Computed values

Q: What does MACE-MPA-0 (machine-learned potential) give for rhombohedral magnesium lutetium hafnium oxide (MgLu$_2$HfO$_6$) in R3?
A: The Hill shear modulus is 74.12 GPa, the Hill Young's modulus E$_H$ is 189.5 GPa, the second-order elastic constant C$_{11}$ is 274.0 GPa, the second-order elastic constant C$_{12}$ is 124.7 GPa, the second-order elastic constant C$_{13}$ is 82.45 GPa and the second-order elastic constant C$_{33}$ is 191.2 GPa.

Task: estimate the PET-OMAD-S (machine-learned potential) result for orthorhombic magnesium tungsten oxide in Cmcm.
Answer: Hill shear modulus 39.81 GPa, Hill Young's modulus E$_H$ 97.00 GPa, ν (Hill average) 0.218, longitudinal wave velocity of the polycrystalline aggregate 4.407 km s⁻¹, transverse acoustic velocity v$_T$ in polycrystalline form 2.646 km s⁻¹ and Debye temperature from elastic constants 368.3 K